Crystal & Symmetry & Functional & Remark & Calculated band gap [eV] \\
\hline
CsCuThSe$_3$ & Cmcm, orthorhombic & hybrid DFT (HSE06) & - & 2.57 \\
Pr$_7$O$_8$Te$_2$ & I4mm, tetragonal & r2SCAN+D4 & 4f levels left out & 0.00 \\
La3BiO2S4 & P21/m & G0W0 with spin-orbit coupling & - & 2.72 \\
NaAcSe$_2$ & R$\bar{3}$m, rhombohedral & PBE0 & - & 3.84 \\
BaLaAlTiO$_6$ & P4mm, tetragonal & hybrid DFT (HSE06) & - & 3.20 \\
Ta$_{10}$C$_9$ & C2/m, monoclinic & DFT (r2SCAN) & - & 0.00 \\
NaAgAl$_2$F$_8$ & Amm2, orthorhombic & DD-RSH-CAM with spin-orbit coupling & - & 9.22 \\
K$_{15}$N$_{16}$O$_{16}$ClF$_{32}$ & P1, triclinic & r2SCANh & - & 3.73 \\
NiIrGa$_2$ & Fm$\bar{3}$m, cubic & DFT (r2SCAN) & - & 0.00 \\
Ca$_3$Gd$_{10}$Zr$_3$S$_{24}$ & P2/m, monoclinic & hybrid DFT (HSE06) & - & 0.94 \\
MgIrGe & Pnma & DFT (r2SCAN) & - & 0.00 \\
Ca$_{18}$Mg$_5$PtO$_{24}$ & P$\bar{1}$, triclinic & PBE0 & - & 4.20 \\
YAl$_3$Te$_6$ & P$\bar{3}$1c, trigonal & hybrid DFT (HSE06) & - & 2.41 \\
Hg$_3$W$_8$Se$_{16}$ & P$\bar{3}$m1, trigonal & DD-r2SCANH with spin-orbit coupling & - & 1.54 \\
edgarbaileyite (Hg$_6$Si$_2$O$_7$) & - & DFT (r2SCAN) & - & 1.84 \\
K$_2$Zn$_{13}$Se$_{14}$ & P$\bar{4}$m2, tetragonal & r2SCAN+rVV10 & - & 1.66 \\